At the DFT (PBEsol) level, YAuSi [P-62m] shows a N(E) within ~0.2 eV of E_F of 0.202 states/eV per atom, a Hill shear modulus of 58.63 GPa, a VRH-averaged elastic modulus E of 150.4 GPa, a c11 of 180.2 GPa, a c12 of 76.28 GPa and a c13 of 84.89 GPa.
According to r2SCAN meta-GGA, the (001) facet of YNi4Sn6 [I-42m] (13.9 Å film) has a N(E) within ~0.2 eV of E_F of 0.492 states/eV per atom.
According to HSE06 hybrid DFT, BaVNiP2 [I-4m2] has a N(E) within ~0.2 eV of E_F of 0.170 states/eV per atom, a spin polarization near E_F of 68.61 % and a largest atomic spin magnetic moment of 1.510 μB.
At the DFT (PBEsol) level, Fe3Al2 [Fdd2] shows a N(E) within ~0.2 eV of E_F of 0.776 states/eV per atom, a spin polarization near E_F of -36.68 % and a largest atomic spin magnetic moment of 2.085 μB.
At the rev-vdW-DF2 level, a (110)-oriented slab of YPd2Sn (about 7 Å thick) shows a N(E) within ~0.2 eV of E_F of 0.409 states/eV per atom.
At the r2SCAN meta-GGA level, NbRhAl2 [P4/mmm] shows a N(E) within ~0.2 eV of E_F of 0.358 states/eV per atom and an average Fermi velocity of 5.182 10⁵ m/s.
According to r2SCAN meta-GGA, the (100) facet of Y3Co [Pnma] (3.4 Å film) has a N(E) within ~0.2 eV of E_F of 1.046 states/eV per atom.
According to r2SCAN-L, NpPd2Si2 [I4/mmm] (remark: not the ground state) has a N(E) within ~0.2 eV of E_F of 0.889 states/eV per atom, a spin polarization near E_F of 21.86 % and a largest atomic spin magnetic moment of 3.630 μB.
According to vdW-DF3-opt2, BaAu2GaGe [P4/nmm] has a N(E) within ~0.2 eV of E_F of 0.485 states/eV per atom.
According to rev-vdW-DF2, the (110) facet of HfTa3WC5 [I4mm] (6.7 Å film) has a N(E) within ~0.2 eV of E_F of 0.359 states/eV per atom.
At the r2SCAN meta-GGA level, the (100) facet of GdFe2B2 [I4/mmm] (7.2 Å film) shows a N(E) within ~0.2 eV of E_F of 0.441 states/eV per atom, a spin polarization near E_F of 5.03 % and a largest atomic spin magnetic moment of 6.992 μB.
At the DFT (PBEsol) level, the (100) facet of BaCaZn [P4/nmm] (9.6 Å film) (remark: doubtful) shows a N(E) within ~0.2 eV of E_F of 1.012 states/eV per atom.
According to WC, the (100) facet of SrRhGa3 [I4mm] (10.8 Å film) has a N(E) within ~0.2 eV of E_F of 0.538 states/eV per atom.
At the DFT (PBEsol) level, the (100) facet of WRh2Cu [I4/mmm] (3.9 Å film) shows a N(E) within ~0.2 eV of E_F of 1.194 states/eV per atom.
According to r2SCAN meta-GGA, the (10-10) facet of Sc2Fe3Al [P63/mmc] (8.6 Å film) has a N(E) within ~0.2 eV of E_F of 0.833 states/eV per atom, a spin polarization near E_F of -25.53 % and a largest atomic spin magnetic moment of 2.844 μB.
According to HSE06 hybrid DFT, the (001) facet of TaIrSi [Pnma] (3.6 Å film) has a N(E) within ~0.2 eV of E_F of 0.740 states/eV per atom.
At the optB88-vdW level, the (110) surface of Ca3Pd2As4 [C2/m] (8.1 Å film) shows a N(E) within ~0.2 eV of E_F of 0.380 states/eV per atom.
According to HSE06 hybrid DFT, the (010) facet of CsO3 (caesium ozonide) [P21/c] (9.0 Å film) (remark: doubtful: the cell's symmetry or starting geometry may have kept it from a lower structure) has a N(E) within ~0.2 eV of E_F of 0.463 states/eV per atom.
According to HSEsol, the (110) facet of MoRh3Zn2 [P4/mmm] (8.0 Å film) has a N(E) within ~0.2 eV of E_F of 0.416 states/eV per atom.
At the r2SCAN meta-GGA level, the (100) surface of CeRu2P2 [I4/mmm] (6.0 Å film) (remark: doubtful: the cell's symmetry or starting geometry may have kept it from a lower structure) shows a N(E) within ~0.2 eV of E_F of 1.307 states/eV per atom.
According to r2SCAN+SOC, La2Pd6P [R-3m] has a N(E) within ~0.2 eV of E_F of 0.519 states/eV per atom.
According to r2SCAN meta-GGA, the (101) facet of SrLa3Zn2 [P4/mmm] (14.5 Å film) has a N(E) within ~0.2 eV of E_F of 1.155 states/eV per atom.
At the HSE06 hybrid DFT level, the (100) surface of Sr3PdCu [P21/m] (14.1 Å film) shows a N(E) within ~0.2 eV of E_F of 0.406 states/eV per atom.
At the HSE06 hybrid DFT level, the (11-20) surface of Ba3Ca [P-6m2] (8.4 Å film) (remark: doubtful: a label or description may not fit the structure that was computed) shows a N(E) within ~0.2 eV of E_F of 1.058 states/eV per atom.
According to DFT (PBEsol), the (10-11) facet of Ti2Cr2C3 [R-3m] (10.1 Å film) has a N(E) within ~0.2 eV of E_F of 0.738 states/eV per atom, a spin polarization near E_F of 0.73 % and a largest atomic spin magnetic moment of 0.694 μB.
According to rev-vdW-DF2, a (10-10) film of MgLaPd2Ge2 (about 8 Å thick (on the ordered crystal's own axes), with Pt for the outermost Pd) has a N(E) within ~0.2 eV of E_F of 0.436 states/eV per atom.
At the MS0 level, Sc4RhGa3 [P4/mmm] shows a N(E) within ~0.2 eV of E_F of 0.497 states/eV per atom.
According to MS-B86bl, the (010) surface of Pd2PtGe2 [Cmc21] (6.8 Å film) has a N(E) within ~0.2 eV of E_F of 0.379 states/eV per atom.
At the HSEsol level, a (110)-oriented slab of Ti2MoAl (about 14 Å thick, with Nb for the outermost Ti) shows a N(E) within ~0.2 eV of E_F of 0.517 states/eV per atom.
According to DFT (PBEsol), the (110) facet of VPd2Ag [P4/mmm] (3.9 Å film) has a N(E) within ~0.2 eV of E_F of 1.012 states/eV per atom, a spin polarization near E_F of -6.64 % and a largest atomic spin magnetic moment of 1.172 μB.
At the DFT (PBEsol) level, the (11-20) facet of Hf4AuSnN2 [P-6m2] (6.5 Å film) shows a N(E) within ~0.2 eV of E_F of 0.575 states/eV per atom.
According to r2SCAN meta-GGA, the (010) facet of Zr2IrPtSi2 [Pmn21] (13.1 Å film) has a N(E) within ~0.2 eV of E_F of 0.544 states/eV per atom.